Simulation summary

compound & space group & system & theory & result \\
\hline
Hf4Zr6Ir9AuGe2Sb8 & Cm & - & HSE06, on the structure from r²SCAN+rVV10, of the electrons alone, at long wavelengths & birefringence at the HSE06 level 0.007; HSE06 refractive index 3.740 \\
LaSmGd2Cu2TiO10 & P21 & - & r²SCAN+U & cell volume per atom 12.5 Å³/atom \\
Sb2Te3 & Pnma & carriers: electrons & HSE06 with spin-orbit coupling where it matters, at 300 K & electron density-of-states effective mass (HSE06) 1.35 m0 \\
K4AuO & Cmcm & - & r2SCAN & ρλ product 81.2 10⁻¹⁶ Ω m²; resistivity–mean free path product along the most favorable axis 45.3 10⁻¹⁶ Ω m²; ρ × λ (worst-case axis) 311.6 10⁻¹⁶ Ω m²; signed spin polarisation of the current (majority +, minority −) 0.00 % \\
CuZnS2 & P3m1 & - & r2SCAN & cell volume per atom 18.4 Å³/atom \\
KTe2 & Pmma & wavelength: 633, thickness: 10 & r2SCAN & solar-weighted absorptance of a planar surface 42 %; visible light transmission (VLT) at 10 nm film thickness 57 %; width of the photon-energy range with indefinite permittivity 2.75 eV; polarization-dependent reflectance difference (633 nm) 75 points \\
(001)-oriented Sc4SbTe3 surface & I4/mmm & - & r²SCAN+rVV10 & specific surface energy 0.56 J m⁻² \\
ZrTiPt2 & P-1 & - & PBEsol & net magnetization 0.00 Bohr magnetons per atom \\
zinc-blende GeC & - & - & r2SCAN & D_calc 5.90 g/cm^3; energy of cohesion 5.38 eV per atom \\
CaAlZr6N8 & P3m1 & - & PBEsol & cell volume per atom 12.0 Å³/atom \\
MgAl2S4 & Fd-3m & - & r²SCAN+rVV10 & ΔHf -1.40 eV per atom \\
3R-AgCoO2 & - & - & r²SCAN+U & ΔHf -0.94 eV per atom \\